| Formula | System | Functional | Remark | Standard reduction potential vs SHE [V] |
|---|---|---|---|---|
| the aqueous half-reaction [AsO2(C2O4)(OH)]²⁻ + 2 H⁺ + 2 e⁻ ⇌ [AsO(C2O4)(OH)]²⁻ + H2O | ligand, in any protonation state: oxalate | r²SCAN-D4/SMD//B3LYP-D4 with no outer waters | the same calculation in ωB97M-V/SMD missed its lab check; the method's mean absolute error on like measurements is 0.26 V | 0.37 |
| the aqueous half-reaction [WOCl2(OH)2(H2O)]⁻ + e⁻ ⇌ [WCl2(OH)4]²⁻ | - | LC-ωPBE-D3(BJ)/SMD//B3LYP-D4 with no outer waters and a literature proton hydration energy | the same calculation in ωB97M-V/SMD missed its lab check; the method's mean absolute error on like measurements is 0.44 V | -1.21 |
| aqueous redox pair [Cu(C₄H₂O₄)(H₂O)₃] / [Cu(C₄H₂O₄)(H₂O)₂]⁻ + H₂O | ligand, in any protonation state: maleate | PBE0-D3(BJ)/SMD//B3LYP-D4 with no outer waters and a literature proton hydration energy | the same calculation in ωB97M-V/SMD missed its lab check; the method's mean absolute error on like measurements is 0.38 V | -0.02 |
| aqueous reduction reaction [Cu(C₅H₁₀NO₂S)(H₂O)₃]⁺ + e⁻ ⟶ [Cu(C₅H₁₀NO₂S)(H₂O)₂] + H₂O | ligand, in any protonation state: L-methioninate | PBE0-D3(BJ)/SMD//B3LYP-D4 with 12 explicit outer waters | the method's mean absolute error on like measurements is 0.19 V | 0.21 |
| aqueous redox couple [SbOF₃(OH)₂]²⁻/[SbF₃(OH)₂]²⁻, written as [SbOF₃(OH)₂]²⁻ + 2 H⁺ + 2 e⁻ ⇌ [SbF₃(OH)₂]²⁻ + H₂O | - | PBE0-D3(BJ)/SMD//B3LYP-D4 with no outer waters | the same calculation in ωB97M-V/SMD missed its lab check; the method's mean absolute error on like measurements is 0.38 V | 0.54 |
| half-cell reaction [WO₂F₃(H₂O)]⁻(aq) + H⁺(aq) + e⁻ ⇌ [WOF₃(OH)(H₂O)]⁻(aq) | - | ωB97M-V/SMD//B3LYP-D4 with no outer waters | this method missed its lab check; the method's mean absolute error on like measurements is 0.49 V | -0.41 |
| the aqueous half-reaction [Cu(C4H5NO4)(H2O)2] + e⁻ ⇌ [Cu(C4H5NO4)(H2O)]⁻ + H2O | ligand, in any protonation state: L-aspartate | ωB97M-V/SMD//B3LYP-D4 with no outer waters and a literature proton hydration energy | this method missed its lab check; the method's mean absolute error on like measurements is 0.49 V | 0.22 |
| aqueous reduction [WF₅(OH)] + H⁺ + e⁻ → [WF₅(H₂O)] | - | ωB97M-V/C-PCM//B3LYP-D4 with no outer waters | the same calculation in ωB97M-V/SMD missed its lab check | 0.09 |
| 2H⁺/2e⁻ reduction of [GeF₃(OH)₂]⁻ to [GeF₃]⁻ and 2 H₂O in water | - | ωB97M-V/SMD//B3LYP-D4 with 12 explicit outer waters | the method's mean absolute error on like measurements is 0.19 V | -0.13 |
| the aqueous half-reaction [GeCl2(OH)3]⁻ + 2 H⁺ + 2 e⁻ ⇌ [GeCl2(OH)]⁻ + 2 H2O | - | LC-ωPBE-D3(BJ)/SMD//B3LYP-D4 with no outer waters | the same calculation in ωB97M-V/SMD missed its lab check; the method's mean absolute error on like measurements is 0.44 V | -0.13 |
| aqueous reduction [WO₂Cl(OH)(H₂O)₂] + H⁺ + e⁻ → [WOCl(OH)₂(H₂O)₂] | - | r²SCAN-D4/SMD//B3LYP-D4 with 12 explicit outer waters | the method's mean absolute error on like measurements is 0.30 V | -0.59 |
| aqueous half-reaction [Ce(C2H6O7P2)(H2O)7]²⁺ + e⁻ ⇌ [Ce(C2H6O7P2)(H2O)6]⁺ + H2O | ligand, in any protonation state: 1-hydroxyethane-1,1-diphosphonate | ωB97M-V/C-PCM//B3LYP-D4 with no outer waters and a literature proton hydration energy | the same calculation in ωB97M-V/SMD missed its lab check | 2.31 |
| one-electron reduction of aqueous [Co(C₃H₄N₂)(H₂O)₅]³⁺ to [Co(C₃H₄N₂)(H₂O)₅]²⁺ | ligand, in any protonation state: imidazole | r²SCAN-D4/SMD//B3LYP-D4 with 12 explicit outer waters | the method's mean absolute error on like measurements is 0.30 V; a species may have a lower form | 0.74 |
| aqueous half-reaction [Ru(NH3)6(H2O)]⁴⁺ + e⁻ ⇌ [Ru(NH3)6]³⁺ + H2O | - | r²SCAN-D4/SMD//B3LYP-D4 with 12 explicit outer waters | the method's mean absolute error on like measurements is 0.30 V | 1.55 |
| electrode reaction [Cu(C₁₀H₈N₂)(H₂O)₄]²⁺ + e⁻ = [Cu(C₁₀H₈N₂)(H₂O)₂]⁺ + 2 H₂O in aqueous solution | ligand, in any protonation state: 2,2′-bipyridine | ωB97M-V/SMD//B3LYP-D4 with no outer waters and a literature proton hydration energy | this method missed its lab check; the method's mean absolute error on like measurements is 0.49 V | 0.43 |
| the aqueous half-reaction [WOF3(OH)(H2O)] + e⁻ ⇌ [WOF3(OH)(H2O)]⁻ | - | PBE0-D3(BJ)/SMD//B3LYP-D4 with 12 explicit outer waters | the method's mean absolute error on like measurements is 0.19 V | -0.42 |